Calculated properties

a free-standing (111) film of 8 cation layers cut from polar orthorhombic (Pca21) HfO2, polar axis c, with 4 × (O replaced by 2 F) on each face per 45 Å² cell / r2SCAN+rVV10 (remark: not checked against measurements) / mean bond length in cation layer 1 (counted from the polarization's positive face): 2.082 Å / mean bond length in cation layer 2 (counted from the polarization's positive face): 2.126 Å / mean bond length in cation layer 3 (counted from the polarization's positive face): 2.124 Å / mean bond length in cation layer 4 (counted from the polarization's positive face): 2.124 Å / mean bond length in cation layer 5 (counted from the polarization's positive face): 2.123 Å / mean bond length in cation layer 6 (counted from the polarization's positive face): 2.124 Å
an isolated pair of neutral S and Ca atoms, lowest electronic state found, head-on collision, by centre-of-mass energy / scalar-relativistic CCSD(T) (remark: not checked against measurements) / distance of closest approach (at 1 eV): 1.788 Å / distance of closest approach (at 3 eV): 1.702 Å / distance of closest approach (at 10 eV): 1.517 Å / distance of closest approach (at 100 eV): 0.956 Å / distance of closest approach (at 300 eV): 0.701 Å / distance of closest approach (at 1000 eV): 0.4495 Å
amorphous indium gallium zinc oxide with an atomic ratio of In:Ga:Zn = 1:1:2, O atom (bonded to 1 In, 1 Ga and 1 Zn; 3.23 Å from the defect) at an O vacancy (charge 0; the missing O was bonded to 1 In, 1 Ga and 1 Zn; nearest metals Ga at 1.4 Å, In at 1.8 Å, Zn at 2.4 Å, Zn at 3.2 Å and Zn at 3.3 Å) / DFT (r2SCAN) (remark: not checked against measurements; a learned potential made the glass; with the core hole its sign may differ) / initial-state O 1s binding-energy shift (relative to its element's mean in the defect-free film): -0.46 eV / initial-state O 1s binding-energy shift (relative to the same atom without the defect): -0.18 eV
the gas-phase reaction HfCp2Cl2 + HOSiH2OSiH2OH → Hf(OSiH2OSiH2OH)Cp2Cl + HCl, second reactant: a molecular model of a pair of neighbouring silanols; surface modeled: silica / ωB97X-D3(BJ) / activation entropy at 298 K and 1 bar (from separated reactants, singlet path): -222.3 J/(mol K) / zero-point contribution to the activation enthalpy (from separated reactants, singlet path): 4.0 kJ/mol
ligand-dissociation step Mo(cyclo[CCHCHCHCHCH])(C6H6)* ⟶ Mo(C6H6)* + cyclo[CCHCHCHCHCH]* at the Mo(110) surface / harmonic transition-state theory on RPBE//rev-vdW-DF2 (remark: the barrier may be too low, as DFT didn't follow the whole path; the barrier may be far too high, as the path may not begin at the reactant's lowest pose) / log10 of the forward rate constant in s⁻¹ (200 °C): 8.3 / log10 of the forward rate constant in s⁻¹ (300 °C): 9.3 / log10 of the forward rate constant in s⁻¹ (400 °C): 9.9 / log10 of the backward rate constant in s⁻¹ (300 °C, per site at unit coverages): 12.0
gas-phase reaction Hf(vinyl)(NMe2)3 → Hf(NMe2)3 + vinyl / ωB97M-V//PBE0-D3(BJ) (remark: not checked against measurements) / bond dissociation enthalpy at 298 K: 379.0 kJ/mol / Gibbs energy of reaction at 298 K and 1 bar: 329 kJ/mol / Gibbs energy of reaction at 500 K and 1 bar: 293 kJ/mol / Gibbs energy of reaction at 700 K and 1 bar: 258 kJ/mol
clean Si0.75Ge0.25(001)-2×1, band of the Si-Si stretch of SiH bonded to two Cl and Si (mixed with the motion of the slab's own bonds; symmetric Si-Cl stretch of Cl bonded to Si; one mode per cell) at the reacting site after the step SiH2Cl2(g) → SiHCl2* + H* (at the two atoms of one dimer (bare Si and bare Si)), A_cell = 2.4 nm² / DFT (PBEsol) (remark: not checked against measurements; the product may have lower forms) / infrared intensity (per cell, field normal to the surface): 4.6 km/mol
gaseous ReO2F3⁺, doublet, cation of: trifluorodioxorhenium / ωB97X-D3(BJ) / shortest Re-O distance (center to ligand): 1.636 Å / longest Re-O distance (center to ligand): 1.850 Å / shortest Re-F distance (center to ligand): 1.793 Å / longest Re-F distance (center to ligand): 1.800 Å / smallest F-Re-F angle: 92 degrees / largest F-Re-F angle: 155 degrees
free pair of neutral yttrium and molybdenum atoms, lowest-energy state found, with respect to the isolated atoms / scalar-relativistic Hartree-Fock (remark: not checked against measurements) / interaction energy (1.3 Å apart): 52.60 eV / interaction energy (1.4 Å apart): 34.23 eV / interaction energy (1.5 Å apart): 22.50 eV / interaction energy (1.6 Å apart): 14.79 eV / interaction energy (1.8 Å apart): 6.826 eV / interaction energy (2 Å apart): 3.701 eV
Ti(NMe2)4 adsorbed on bare CoSi2(111), ending in a Si-Co-Si trilayer, non-dissociative adsorption, θ = 0.91 nm⁻² / r2SCAN+rVV10 / net Bader charge on the adsorbate: -0.91 e / work function change on adsorption: -2.08 eV
aqueous cleavage of the Si-O bond of Si(OH)3-OC2H5 (a cluster model of deposited SiO2) by HF2⁻, with 3 extra explicit water molecules and 1 M etchant, via an associative route / r2SCAN-D4/SMD//B3LYP-D4 (remark: this method missed its lab check) / Gibbs energy barrier at 25 °C (largest rise from the reactants or any minimum reached first): 45.2 kJ/mol / log10 of the Eyring rate per bond in s⁻¹ (25 °C, 1 mol/L of etchant): 4.9
a-SiN:H ([H] = 20 at.%, cell composition Si44N62H26), reaction Si-N + H2 → Si-H + H-N of one molecule with one Si-N bond, mean from a sample of 3 typical bonds / r2SCAN+rVV10 (remark: this method missed its lab check on reaction energies; the glass is a bond-switching model; at some sites the attacked bond doesn't fully break) / reaction energy (from the free gas and the empty glass, negative if favourable): 1.69 eV
Yb-doped polar orthorhombic Hf0.5Zr0.5O2 (Pca2₁) with Yb on 12.5% of cation sites and charge-compensating vacancies on 3.12% of O sites, σ = 0, Hf14Zr14Yb4O62 SQS (one configuration), monodomain, direction 1 = longest axis, direction 3 = +P defined from the fluorite structure / DFT (r2SCAN) (remark: not checked against measurements; functionals disagree widely) / piezoelectric constant e33: -0.49 C/m²
Cu (111), bare, reaction Ru(EtCp)2 → C14H17Ru* + H* (by C-H scission; Ru(EtCp)2 = bis(ethylcyclopentadienyl)ruthenium) at a full inhibitor layer of acetylacetone (enol) (bound by Hacac → C5H7O2* + ½ H2; 2.7 per nm²), slab cell with a surface area of 1.48 nm² / optB88-vdW//r2SCAN+rVV10 (remark: not checked against measurements; the inhibitors move aside, over an unknown barrier) / reaction energy (from the separated reactants to the adsorbed products): 0.62 eV
AlN(0001) terminated by 75% Al-NH2 and 25% Al-NH3, following the surface step N-H(s) + MoOCl4 → N-MoOCl3(s) + HCl, H2 adsorbed, supercell area 1.00 nm², p_gas = 10 Pa / transition-state theory on ωB97M-V//r2SCAN+rVV10 (remark: not checked against measurements; the polar slab has an unscreened field; the precursor's own reaction is doubtful; the reference surface relaxed to a lower form) / log10 of the equilibrium fractional coverage by the intact molecule, ignoring reactions (250 °C): -7.0
amorphous ternary oxide containing indium and zinc in a mole ratio of 5 to 1, O atom (bonded to 1 In and 2 Zn; 2.85 Å from the defect) at interstitial H (charge -1; as H on metal; nearest metals In at 1.9 Å, In at 2.3 Å, Zn at 2.6 Å, Zn at 2.9 Å and In at 3.2 Å) / DFT (r2SCAN) (remark: such values missed their lab check; a learned potential made the glass; usually not the lowest form at this charge) / quadrupole coupling C_Q of ¹⁷O: 4.73 MHz / field-gradient asymmetry η: 0.17